Q: What does HSE06 hybrid DFT give for Os on the Mg site (OsMg) in MgO (charge -1, spin 1/2, about D4h symmetry)?
A: The spin population summed over all Mg atoms is 0.04 electrons, the spin population summed over all O atoms is 0.24 electrons and the spin population summed over all Os atoms is 0.72 electrons.

Q: What does HSE06 on r2SCAN geometries give for an H atom (neighbours Zn at 1.62 Å (which has 3 O), In at 1.97 Å (6 O); nearest O at 2.52 and 2.67 Å) at an O vacancy holding one H (charge 0; as H on metal; the missing O was bonded to 2 In and 2 Zn; nearest metals In at 2.0 Å, Zn at 2.1 Å, Zn at 2.3 Å, In at 2.6 Å and Zn at 2.7 Å) in amorphous In-Zn-O with In:Zn = 1:3 (remark: a learned potential made the glass; it may ionize in a larger cell; this form is never the stable one in HSE06)?
A: The s-channel spin population in the atom's projector augmented-wave sphere is 0.003 electrons.

Q: What does HISS give for the nitrogen–vacancy centre (VC–NC) in diamond (C) (M_tot = 0 μ_B at q = +1, M_tot = 1 μ_B at q = 0) (remark: may be a broken-symmetry spin state; such values missed their lab check)?
A: The FWHM at 0 K of the luminescence from electron capture by a centre of charge +1 is 0.28 eV and the emission bandwidth at 0 K for hole capture by a center of charge 0 is 0.25 eV.

Q: What does r2SCAN with HSE06 band edges give for W in an interstitial position (W(i)) in cubic ZnS (remark: a lower state may be missing)?
A: The 0–0 transition energy for hole capture starting from charge state +1 is 1.79 eV, the lattice relaxation energy for hole capture by the +1 charge state is 0.35 eV, the mean phonon energy Eph for capture of a hole by the +1 charge state is 30 meV, the lower bound on the HR factor for hole capture at charge +1 is 11.4, the classical barrier for nonradiative hole capture in charge state +1 is 1.50 eV and the emission bandwidth at 300 K for hole capture by a center of charge +1 is 0.33 eV.

Task: estimate the r2SCAN+rVV10 with HSE06 band edges result for Si on the Sb site (SiSb) in ordered AlSb0.75As0.25 (P-43m, No. 215) (alloy with an ordered atomic arrangement) (remark: spin-orbit coupling matters here, and is left out; may be too deep; only probably shallow; this method missed its lab check).
Answer: (-1/0) charge transition level above the VBM 0.10 eV and (-1/0) charge transition level below the CBM 1.33 eV

Q: What does one-shot HSE06 on r2SCAN+rVV10 orbitals and geometries give for an unsupported 8-cation-layer (011) slab cleaved from ferroelectric o-Hf0.5Zr0.5O2 (Pca21) (polarized along c, alternating planes of hafnium and zirconium, F⁻ attached to the positive face and fluorine substituted for oxygen on the negative face, 2 of each per 37 Å²) (remark: this method missed its lab check; it may have no barrier to the lower form; only metastable; the k-mesh can miss a band edge)?
A: The IP (bulk VBM, P⁺ surface) is 6.95 eV and the ionisation energy from the bulk band edge (polarisation's negative face) is 6.72 eV.

Task: estimate the r2SCAN meta-GGA result for an H atom (of a hydroxyl; nearest O at 0.992 and 1.74 Å; its O has In at 2.15 Å (which has 6 O), In at 2.25 Å (6 O), In at 2.27 Å (6 O)) at interstitial H (charge +1; as a hydroxyl; nearest metals In at 2.6 Å, In at 2.6 Å, In at 2.6 Å, In at 2.7 Å and In at 2.8 Å) in In2O3 in the amorphous state (remark: such values missed their lab check, which had only other elements; a learned potential made the glass).
Answer: ²H quadrupole coupling constant C_Q 0.211 MHz and asymmetry parameter of the nuclear quadrupole interaction 0.04

Task: estimate the RPBE + harmonic transition-state theory on rescaled rev-vdW-DF2 geometries and vibrations result for out-diffusion of B at the tetragonal MoSi2(110) surface terminated by both Mo and Si (1.9 B/nm², most stable site at 2.15–4.3 Å depth → most stable site at depth ≤ 2.15 Å) (remark: not checked against measurements; a lower minimum on the inner side makes the barrier from there higher; the saddle leads to a state with a displaced host atom).
Answer: rate constant at 200 °C expressed as log₁₀(k/s⁻¹) 1.4, rate constant at 300 °C expressed as log₁₀(k/s⁻¹) 3.5 and rate constant at 400 °C expressed as log₁₀(k/s⁻¹) 4.9

Task: estimate the harmonic transition-state theory on rev-vdW-DF2 result for the surface step AlH(CH3)Cl* → AlHCl* + CH3* on aluminum/copper-terminated θ-CuAl2(101) (remark: this method missed its lab check on barriers).
Answer: log10 of the forward rate coefficient in s⁻¹ at 200 °C 6.8, log10 of the forward rate coefficient in s⁻¹ at 300 °C 7.8, log10 of the forward rate coefficient in s⁻¹ at 400 °C 8.5, log10 of the reverse rate constant in s⁻¹ at 300 °C, per site at unit coverages 8.5 and log₁₀ of the surface reaction probability per collision from the gas phase at 300 °C 0.0

Q: What does harmonic transition-state theory on optB88-vdW//rev-vdW-DF2 give for the reaction CH3C(CH2)CH2* → tmm* + H* on Al/Ru-terminated RuAl(110) (tmm: trimethylenemethane) (remark: the same calculation in rev-vdW-DF2 missed its lab check on barriers; a stray imaginary mode, so a lower structure may lie near)?
A: The log10 of the forward rate coefficient in s⁻¹ at 200 °C is 7.4, the log10 of the forward rate coefficient in s⁻¹ at 300 °C is 8.5, the log10 of the forward rate coefficient in s⁻¹ at 400 °C is 9.2 and the log10 of the reverse rate constant in s⁻¹ at 300 °C, per site at unit coverages is 7.2.

Q: What does RPBE//rev-vdW-DF2 give for the reaction SiH3Cl* → SiH2Cl* + H* on Si-terminated PtSi(011) (axes b < a < c) precovered with 3.8 CH2CHCH2 per nm² (surface cell area 1.58 nm²)?
A: The reverse activation barrier from the separately adsorbed products is 1.14 eV and the ETS − E(gas-phase reactant) is 1.02 eV.

Task: estimate the GGA-PBEsol result for Pt_W at a ⟨100⟩-type edge dislocation in W (Im-3m, No. 229) (slip vector ⟨100⟩ on (011), line sense along ⟨011⟩, one defect per 8.9 Å of dislocation length) (remark: the same calculation in r2SCAN missed its lab check).
Answer: binding energy to the dislocation (positive = attractive) 1.92 eV

Q: What does PBEsol on HSE06 geometries give for the H-N pair (H(i)–N(O)) in cubic Y2O3 (charge -1, spin 1/2, about C1 symmetry, nucleus: N with 1 H at 1.03 Å and 4 Y at 2.32 to 2.43 Å, part of the defect, 2.43 Å from the atom with the most spin) (remark: this charge is never the stable one)?
A: The ¹⁴N isotropic hyperfine coupling constant is 3.99 MHz, the dipolar hyperfine coupling T of ¹⁴N (A∥ = A_iso + 2T) is 0.20 MHz, the quadrupolar coupling constant CQ for nitrogen-14 is 2.39 MHz and the site spin magnetisation (Voronoi-cell integration) is 0.005 electrons.

Q: What does PBEsol on r2SCAN geometries give for Ni on the Mo site (NiMo) in Mo3Si (Pm-3n, No. 223) (remark: not checked against measurements)?
A: The solution energy of Ni relative to bulk Ni and bulk Mo is 1.25 eV.

Q: What does r2SCAN+rVV10 give for a surface Zr atom (bonded to 6 O, and to O of the adsorbate; 1.3 Å below the adsorbate-free surface's top heavy atom) beside intact adsorbed CF3COOH on clean (-111)-oriented monoclinic ZrO2 surface (coverage = 0.75/nm2) (remark: at best metastable, as a reacted form is lower; a bond of the surface opens)?
A: The shortest Zr–O bond length is 2.03 Å, the largest bond length d(Zr–O) is 2.21 Å and the Zr–O bond length to the adsorbate is 2.28 Å.

Q: What does HSE06 ΔSCF on r2SCAN+rVV10 geometries give for a Ti atom (in C6H15O3Ti; bonded to 3 O, and to 2 O of the surface) of the adsorbed product of the step O-Ti(OiPr)3* + H2O → O-Ti(OH)(OiPr)2* + iPrOH (earlier: Ti(OiPr)4 binds at O-H and loses OiPr as iPrOH) on hydroxylated (-111) surface of monoclinic HfO2 with 2.3 terminal and 2.3 bridging OH groups per nm² (coverage = 0.76/nm2) (remark: its lab check passed, but had no case like this; its calibration, in a metal, may not carry over; the product may have lower forms; less sure for a transition metal in a compound)?
A: The Ti 2p3/2 binding energy (referenced to the vacuum level of the adsorbate-free surface, calibrated to one measured line) is 462.69 eV.